Simulation summary

## Q³ α-cristobalite SiO2(101) surface (4.9 SiOH nm⁻²), band of the symmetric C-H stretch of CH3 bonded to N (6 modes per cell) at the reacting site after the step O-H* + Mo(NMe2)4 → O-Mo(NMe2)3* + HNMe2, 1.6 nm² surface cell
PBEsol results
remark: the product may have lower forms
average bond length for the stretching mode: 1.109 Å